Calculated properties

According to r2SCAN, the (0001) hexagonal Al1 Ba2 In1 O5 surface in P6_3/mmc, No. 194 (terminated by half a layer of BaO, with Al beneath) has a surface energy of 1.17 J/m².

At the r²SCAN with HSE06 band edges level, Mg incorporated on the Y sublattice (Mg_{Y}) in orthorhombic Br1 O4 Y3 in Cmcm, No. 63 (site 4c at 0 0.38 0.25) shows a unpaired electrons (charge 0) of 1 and a unpaired electrons (charge -1) of 0.00.

At the r2SCAN level, the (10-11) T2-MgAl2C2 surface (Al-terminated, with C beneath) shows an outer atoms move out from slab middle (Al) of -0.18 Å.

According to r2SCAN, the (01-12) rhombohedral Ca2 Mn1 Pt3 surface in R-3m, No. 166 (terminated by half a layer of Ca, with 2 Pt beneath and, on the other side, terminated by half a layer of Ca, with MnPt beneath) has a mean surface energy of 1.31 J/m² and a mean tensile surface stress averaged over directions of 1.1 N/m.